When ordered Hg0.25Zn0.75Se in P-4m2, tetragonal is calculated with SCAN+rVV10, the ΔH_f is -0.60 eV/atom.
When Zr5CrN6 in C2/m, monoclinic is calculated with GGA-PBEsol (remark: not the ground state), the ΔH_f is -1.64 eV/atom.
We ran r2SCAN+rVV10 on ZrSn3Se8 in P-3m1 (remark: doubtful: it includes the strain energy of another functional's geometry) and found that its ΔH_f is -0.67 eV/atom.
When NbZr2SiC4 in P3m1 is calculated with N12, the ΔH_f is 0.08 eV/atom.
When germanium oxide in C2/m, monoclinic is calculated with SevenNet-0 (machine-learned potential), the ΔH_f is -1.63 eV/atom. Measurements on GeO2 (phase not stated) find a formation enthalpy of -580 kJ/mol, or -2 eV/atom (298 K).
We ran RPA@r2SCAN on Na2CdGeS4 in I-42m, tetragonal (remark: doubtful: it includes the strain energy of another functional's geometry) and found that its ΔH_f is -0.99 eV/atom.
When Mn3B4 in Immm, orthorhombic is calculated with r²SCAN (remark: doubtful: it includes the strain energy of another functional's geometry), the ΔH_f is -0.37 eV/atom. As measured, it has a formation enthalpy of -236.4 kJ/mol (orthorhombic, 298 K).
We ran WC on YGeSi in Cmcm, orthorhombic and found that its ΔH_f is -0.67 eV/atom.
When Hf4Zn2In5 in P2/m, monoclinic is calculated with SevenNet-l3i5 (machine-learned potential), the ΔH_f is -0.17 eV/atom.
When Ti2Mo2AgCu5 in P4mm, tetragonal is calculated with r²SCAN, the ΔH_f is 0.08 eV/atom.
When Pd2Ni13 in P-1, triclinic is calculated with PET-OMat-S (machine-learned potential), the ΔH_f is 0.02 eV/atom.
When Ba3Cu6SiGe2 in C2/m (C2/m order with 56% unlike pairs) is calculated with PET-OMAD-S (machine-learned potential), the ΔH_f is -0.26 eV/atom.
When L21 ZrPd2In is calculated with r²SCAN, the ΔH_f is -0.77 eV/atom.
When BaSrAgSb in F-43m is calculated with AM05, the ΔH_f is -0.75 eV/atom.
We ran GGA-PBEsol on PbMoF6 in R-3, rhombohedral and found that its ΔH_f is -2.39 eV/atom.
When Nb2Rh3 in I4/mmm, tetragonal is calculated with PET-OMat-S (machine-learned potential), the ΔH_f is -0.35 eV/atom.